[r2SCAN] TiGeAs (space group P4/nmm, No. 129): real part of the dielectric constant at a wavelength of 633 nm = 18, ε_2 at 633 nm = 19
[r2SCAN+rVV10] La4AsSe3 (space group Cmmm): real part of the dielectric constant at a wavelength of 633 nm = 1.7, ε_2 at 633 nm = 1.8
[r2SCAN] Zr3Y (space group Cmcm, No. 63): real part of the dielectric constant at a wavelength of 633 nm = -2.3, ε_2 at 633 nm = 28
[r2SCAN] GaCoTh (space group P-62m, No. 189): real part of the dielectric constant at a wavelength of 633 nm = 0.76, ε_2 at 633 nm = 25